## methylated a-SiO2 slab modeling SiOCH, bearing 2.8 Si-CH3 groups and 1.4 OH groups per nm², (2,4-dimethylpentadienyl)(ethylcyclopentadienyl)ruthenium adsorbed on a full inhibitor layer of bis(dimethylamino)dimethylsilane (bound by SiMe2(NMe2)2 + H* → SiC4H12N* + C2H7N; 0.7 per nm²), 1.45 nm² cell, gas at 10 Pa
transition-state theory on optB88-vdW//r2SCAN+rVV10 results
remark: not checked against measurements; one patch of a glass that a learned potential made; the slab may have a lower form; with estimated vibrations
log10 of the fractional coverage of physisorbed or chemisorbed intact molecules in equilibrium with the gas at 250 °C, not counting reactions: -6.5